First-principles data

Within HSE06 ΔSCF on r2SCAN+rVV10 geometries, a C atom (bonded to 3 H and Ga; one of 2 alike) of intact adsorbed GaMe3 on bare monoclinic HfO2(001) (coverage 0.95 per nm²) (remark: its lab check passed, but had no case like this; the surface is metastable, as it has a lower form) is found to have a C 1s core-level binding energy (CLBE, from the surface's pre-adsorption vacuum level, aligned to one measured peak) of 289.09 eV.

aqueous [PdBr(H2O)3]⁺ (square planar, singlet) was studied in ωB97M-V/SMD//B3LYP-D4 with no outer waters, where its ε_HOMO equals -9.799 eV, its lowest unoccupied MO energy (orbital may be spatially diffuse) equals -1.180 eV, its solvation energy from a continuum solvent model equals -335.2 kJ/mol and its μ (center-of-mass origin) equals 10.56 D.

Within optB88-vdW//rev-vdW-DF2, the reaction SiH3N(CH3)2* → N(CH3)2* + SiH3* on Si-terminated C54-TiSi2(111) precovered with 10.3 Cl per nm² (1.36 nm² cell) (remark: the same calculation in rev-vdW-DF2 missed its lab check on clean surfaces' barriers; the layer has a lower arrangement that the search missed; the barrier may be too high, as the path starts above the reactants' lowest state; the surface itself rearranges; counts from the reactant's rearranged layer; the top may be too high, as its layer is in a higher form than the reactant's; may include a further rebuilding of the surface; DFT didn't follow the whole path) is found to have a transition-state energy referenced to the vapour-phase reactant of 2.06 eV.

A Ga atom (bonded to 4 O; 3.34 Å from the defect) at an O vacancy (charge +2; the missing O was bonded to 3 Ga; nearest metals Ga at 1.7 Å, Ga at 2.0 Å, Ga at 2.8 Å, Ga at 3.3 Å and Ga at 3.3 Å) in amorphous Ga₂O₃ (a-Ga₂O₃) was studied in DFT-r2SCAN (remark: not checked against measurements; a learned potential made the glass; includes a lasting rearrangement of the glass; without the cell's charged background, about 0.2 eV higher per unit of positive charge; with the core hole its sign may differ), where its initial-state Ga 1s core-level binding energy shift relative to the Ga average in the defect-free film equals 0.41 eV and its initial-state chemical shift of the Ga 1s XPS binding energy from the same atom's defect-free value equals 0.02 eV.

gaseous Ga(SH) (name: (sulfanyl)gallium) was studied in binary-encounter-Bethe (BEB) theory on G0W0 levels//ωB97X-D3(BJ) (remark: not checked against measurements), where its rate coefficient for ionization by electron impact (Maxwell–Boltzmann distribution, k_BT_e = 2 eV) equals 5.4e-16 m³/s, its rate coefficient for ionization by electron impact (Maxwell–Boltzmann distribution, k_BT_e = 3 eV) equals 3.5e-15 m³/s, its rate coefficient for ionization by electron impact (Maxwell–Boltzmann distribution, k_BT_e = 5 eV) equals 1.8e-14 m³/s and its rate coefficient for ionization by electron impact (Maxwell–Boltzmann distribution, k_BT_e = 10 eV) equals 7.3e-14 m³/s.

Within r2SCAN+rVV10, the reaction Si-C + HCl → Si-Cl + H-C of one molecule with one Si-C bond in amorphous SiOCN containing 11 atomic percent hydrogen (modeled as Si₄₀O₄₀N₁₈C₁₀H₁₄) (reaction at the bond whose TS lies lowest of those examined) (remark: barely checked against measurements; the glass is a bond-switching model; probably about 0.2 eV too low, to judge by coupled cluster on molecules; a higher saddle may lie on the way) is found to have an activation energy relative to the molecule's lowest-energy state next to the bond of 0.54 eV.

An ordered monolayer of the thiol C12H23F3S (R-SH → RS* + ½ H2, R = 12,12,12-trifluorododecyl) on Rh(111) (clean surface) (molecular coverage 4.6 nm⁻², 2 per periodic cell) was studied in r2SCAN+rVV10 on rev-vdW-DF2 geometries (remark: not checked against measurements), where its energy of reaction per attached molecule starting from the unfunctionalised substrate and the gas (negative if downhill) equals -3.17 eV and its bare-surface work function Φ0 equals 5.25 eV.

Within HSE06 (relaxed in HSE06), substitutional Cl on the O site in amorphous Ga-Zn-O (Ga:Zn = 5:1) (for EF at the conduction band minimum and ½Cl₂ and ½O₂ reservoirs, at the oxygen site formerly bound to gallium at 1.79, 1.88 and 1.91 Å) (remark: a learned potential made the glass; not checked against measurements; one site in one model) is found to have a defect formation energy E^f[X^q] for q = +1 of 3.49 eV.

An interstitial Ru atom in wurtzite gallium nitride in P6₃mc (charge +1, spin 1/2, about Cs symmetry, nucleus: N with 4 Ga at 1.92 to 2.03 Å and 1 Ru at 2.50 Å, 2.5 Å from the atom with the most spin) was studied in DD-PBE0 on HSE06 geometries (remark: this charge is never the stable one; the sign means little, as η is near 1), where its CQ(¹⁴N) equals -0.35 MHz.

Within HISS, interstitial O atom in the vicinity of the a-Al₂O₃/a-InGaZnO₄ interface (6.0 Å into a-InGaZnO₄ from interface 2, q = +2: 2 O neighbours, q = -2: 1 Ga + 3 In + 1 Zn neighbours) (remark: one site in one model; a metastable level in HSE06; includes a wider rearrangement of the stack; not converged with the cell's size; the same calculation in HSE06 missed its lab check) is found to have an E(+2/+1) − EV, with EV of amorphous InGaZnO₄ of 1.92 eV and an E(-1/-2) − EV, with EV of amorphous InGaZnO₄ of 1.63 eV.

a wurtzite-phase Ga₀.₆₇Sc₀.₃₃N(0001) layer between two gold (111) contacts held at the same potential (single-domain ordered-alloy slab with 8 cation planes, minority cations forming zigzag chains, fcc gold strained to fit the slab, atomically abrupt interfaces) was studied in LDA on r2SCAN+rVV10 geometries (remark: not checked against measurements), where its Ez in the film (+z along the out-of-plane polarization) equals -2.8 MV/cm.

A C atom (in C7H9; bonded to H and 2 C; C-C 1.39 to 1.44 Å) of the adsorbed product of the step Ru(EtCp)2 → Ru(EtCp)* + EtCp* on Ir(111), with a quarter layer of O in fcc hollows (2×2) (coverage 0.98 per nm²) was studied in r2SCAN on r2SCAN+rVV10 geometries (remark: the product may have lower forms), where its ground-state Bader charge of C equals -0.18 e, its Bader charge on C in the core-hole state, including the charge of the hole equals -1.24 e and its number of electrons gained by the adsorbate on core-hole formation from Bader analysis, which overestimates the charge transfer equals 0.93.